## silver iron sulfide (I-4)
MACE-MPA-0 (machine-learned potential) results
remark: without LO-TO splitting
maximum zone-center phonon frequency (no LO-TO splitting): 371 cm⁻¹

## CsAgPo (P4/nmm), +3% biaxial strain in the (001) plane, other dimensions held
LDA results
calculated bandgap: 0.3 eV

## Sr2BiSbO6 (R-3), at 8 GPa
HSE06 results
calculated smallest direct gap: 4.275 eV

## CaB2S4 (Cccm)
N12 results
V/N: 17 Å³/atom